harmonic transition-state theory on optB88-vdW//rev-vdW-DF2 gives the elementary step H2O* → OH* + H* on (CH3)3CN-covered Mo(321) with 3.0 preadsorbed (CH3)3CN per nm² (simulation cell of 1.67 nm² in the surface plane) (remark: the same calculation in rev-vdW-DF2 missed its lab check on clean surfaces' barriers; the layer has a lower arrangement that the search missed; counts from the reactant's rearranged layer; the top may be too high, as its layer is in a higher form than the reactant's; the search may have missed a lower arrangement of the layer) a log10 of the site-normalized backward rate constant in s⁻¹ at unit coverages, 300 °C of -5.0.
harmonic transition-state theory on RPBE//rev-vdW-DF2 predicts that the reaction Ru(acac)2(CO)2* → Ru(acac)(CO)2* + acac* on Ru(0001) (acac: acetylacetonate) (remark: a ligand is bound by another atom than usual; DFT didn't follow the whole path) has a log10 of the site-normalized backward rate constant in s⁻¹ at unit coverages, 300 °C of -0.3.
harmonic transition-state theory on r²SCAN+rVV10//rev-vdW-DF2 predicts that the reaction SiC(CH3)(NCH3)2* → Me-amd* + Si* on Ni/Si-terminated NiSi(010) (axes b < a < c) (Me-amd: N,N'-dimethylacetamidinate) (remark: the same calculation in rev-vdW-DF2 missed its lab check on barriers) has a log10 of the site-normalized backward rate constant in s⁻¹ at unit coverages, 300 °C of -0.9.
harmonic transition-state theory on rev-vdW-DF2 predicts that the reaction Rh(CH3C(O)CHC(CH2)O)(cod)* → Rh(cod)* + CH3C(O)CHC(CH2)O* on Rh(100) (cod: 1,5-cyclooctadiene) (remark: this method missed its lab check on barriers; the saddle has no imaginary mode on a rigid slab; the barrier may be too low, as DFT didn't follow the whole path) has a log10 of the site-normalized backward rate constant in s⁻¹ at unit coverages, 300 °C of 6.2.